Simulation summary

We ran HISS+SOC on the KPdH(100) surface [Cmcm] (film 13.6 angstroms in thickness) and found that its calculated minimum direct energy gap is 1.741 eV.
Experimentally, bulk RuP4 (r, CdP4 type, P21/c) has a band gap of 0.38 eV (powder, 300 to 500 K, thermal gap, twice the resistivity activation energy, resistivity vs temperature). We ran DFT (r2SCAN) on the monoclinic RuP4(010) surface (film 11.6 angstroms in thickness) and found that its calculated minimum direct energy gap is 0.514 eV.
We ran HISS on AgAlO2 [I-42d] and found that its calculated minimum direct energy gap is 3.540 eV.
When the Ag2CdGeSe3Te(010) surface [Cm] (film 8.4 angstroms in thickness) is calculated with GAM, the calculated minimum direct energy gap is 1.118 eV.